We ran r²SCAN+rVV10 on an M-phase (P21/c) Hf0.5Zr0.5O2 (001) film with 6 layers of metal ions and vacuum on both sides (Hf and Zr alternating by plane, 2×1 in-plane cell, bare surfaces, substitutional Ca on Hf (1) and O vacancies (1) per 53 Å² cell, dopants in the subsurface cation layer at the face with the lower undoped vacuum level) (remark: not checked against measurements; the k-mesh can miss a band edge) and found that its ionisation energy (face with the higher vacuum level before doping) is 8.13 eV, its ionisation energy (face with the lower vacuum level before doping) is 8.19 eV, its electron affinity (face with the higher vacuum level before doping) is 4.13 eV, its electron affinity (face with the lower vacuum level before doping) is 4.19 eV and its calculated band gap (counting any surface states) is 4.0 eV.
We ran r²SCAN+rVV10 on an M-phase (P21/c) Hf0.5Zr0.5O2 (-111) film with 6 layers of metal ions and vacuum on both sides (Hf and Zr in alternate planes, bare, 1 Zn on Hf sites and 1 O vacancy per 44 Å² cell, dopants in the second cation layer) (remark: not checked against measurements; the k-mesh can miss a band edge) and found that its ionisation energy (face near the dopants) is 6.74 eV, its ionisation energy (far face) is 6.82 eV, its electron affinity (face near the dopants) is 2.72 eV, its electron affinity (far face) is 2.79 eV and its calculated band gap (counting any surface states) is 4.0 eV.
We ran one-shot HSE06 on r²SCAN+rVV10 orbitals and geometries on a polar o-phase (Pca21) Hf0.5Zr0.5O2 (011) film with 8 layers of metal ions and vacuum on both sides (polar c axis, alternating Hf and Zr planes, under -3% biaxial strain, clean surfaces) (remark: not checked against measurements; it may have no barrier to the lower form; only metastable; the k-mesh can miss a band edge) and found that its ionisation energy (polarization's positive face) is 5.82 eV, its ionisation energy (polarization's negative face) is 7.27 eV, its electron affinity (polarization's positive face) is 2.77 eV, its electron affinity (polarization's negative face) is 4.22 eV and its calculated band gap (counting any surface states) is 3.0 eV.
We ran one-shot HSE06 on r²SCAN+rVV10 orbitals and geometries on a freestanding (100)-oriented film of rocksalt GaN (Fm-3m, 8 cation layers thick) (2 by 2 cell, each surface having taken up 2 HF for every 36 Å²) (remark: not checked against measurements; the film left that phase as it relaxed, and what it became depends on the search; sensitive to the arrangement of H; the k-mesh can miss a band edge) and found that its ionisation energy (mean of both faces) is 8.00 eV, its electron affinity (mean of both faces) is 5.38 eV and its calculated band gap (counting any surface states) is 2.6 eV.